VFePt2 (space group No. 123) | r²SCAN (remark: doubtful) | formation energy: -0.5 eV/atom
Rh2Ga2Sn (space group No. 164) | PBEsol | formation energy: -0.5 eV/atom
Y2Br4ICl (space group Cm) | r2SCAN+D3(BJ) | formation energy: -2.3 eV/atom
Cr3N (space group P6322) | r²SCAN | formation energy: -0.1 eV/atom